Within r²SCAN on r²SCAN+rVV10 geometries, a slab model of the antipolar orthorhombic Pbca Hf0.5Zr0.5O2 (001) surface (free-standing, 6 cation layers) (indexed on a 10.0 × 5.2 × 5.1 Å cell, Hf and Zr in alternate planes, bare, doped with 1 La for Hf and 1 interstitial H per 53 Å² cell, dopants in the second cation layer) (remark: not checked against measurements) is found to have an E_sol vs. La2O3 (hexagonal, consumed), H2O (consumed) and HfO2 (monoclinic, released) of -0.742 eV per La and a doping-induced change in the vacuum level difference (dopant-side surface minus opposite surface) of -0.04 eV.